Simulation summary

## WVPd4 in P4/mmm
r2SCAN meta-GGA results
c-axis resistivity–mean free path product: 13.46 10⁻¹⁶ Ω m²

## aluminum diboride (AlB2) in P6/mmm
r2SCAN meta-GGA results
c-axis resistivity–mean free path product: 6.825 10⁻¹⁶ Ω m²

## MgSc3Ru2 in P4/mmm
r2SCAN meta-GGA results
c-axis resistivity–mean free path product: 11.46 10⁻¹⁶ Ω m²

## CoAuIn3 in P3m1, 3 GPa
r2SCAN meta-GGA results
c-axis resistivity–mean free path product: 31.52 10⁻¹⁶ Ω m²

## SrCuGe3 in I4mm
r2SCAN meta-GGA results
c-axis resistivity–mean free path product: 75.55 10⁻¹⁶ Ω m²

## Ca3AgMg2 in P4/mmm
r2SCAN meta-GGA results
c-axis resistivity–mean free path product: 12.35 10⁻¹⁶ Ω m²

## Mg5Co in P4/mmm
DFT (PBEsol) results
c-axis resistivity–mean free path product: 11.22 10⁻¹⁶ Ω m²

## Sc2P in P4/nmm
r2SCAN meta-GGA results
c-axis resistivity–mean free path product: 83.02 10⁻¹⁶ Ω m²